Simulation summary

- (010)-oriented NiSi (Pnma axes, b shortest) with 0.9 oxygen atoms per square nanometer adsorbed on its previously bare surface, 1.13 nm² cell: r²SCAN+rVV10 (remark: a rebuilt layer, which a real surface needn't reach; from a provisional projection; the starting surface has a lower form) mean O-Si ICOHP for added O bonded to 2 Si -7.43 eV, ICOBI_avg (O–Si) for added O with 2 O–Si bonds 0.71